First-principles data

crystal	case	functional	remark	result
the reaction Al(CH3CH(CH2)CH3)3* + TiCpCl3* → Al(CH3CH(CH2)CH3)3Cl* + TiCpCl2* on Al-terminated γ-TiAl(110)	-	harmonic transition-state theory on rev-vdW-DF2	this method missed its lab check on barriers; the program warned about an electronic state; a lower minimum lies just before the saddle; only an estimate, as no saddle converged	log₁₀(k1/s⁻¹), forward step, per site with θ = 1 for each adsorbed reactant, T = 200 °C 7.8; log₁₀(k1/s⁻¹), forward step, per site with θ = 1 for each adsorbed reactant, T = 300 °C 8.3; log₁₀(k1/s⁻¹), forward step, per site with θ = 1 for each adsorbed reactant, T = 400 °C 8.7
HCHO* → HCO* + H* on Ir(111) already carrying 3.9 × 10¹⁴ CH/cm²	1.03 nm² cell	harmonic transition-state theory on optB88-vdW//rev-vdW-DF2	the same calculation in rev-vdW-DF2 missed its lab check on clean surfaces' barriers; the saddle is mainly another motion than the bond's breaking	log₁₀ of the forward rate constant kf (s⁻¹) at 200 °C 11.3; log₁₀ of the forward rate constant kf (s⁻¹) at 300 °C 11.5; log₁₀ of the forward rate constant kf (s⁻¹) at 400 °C 11.7; log10 of the reverse rate constant in s⁻¹ at 300 °C, per site at unit coverages 5.6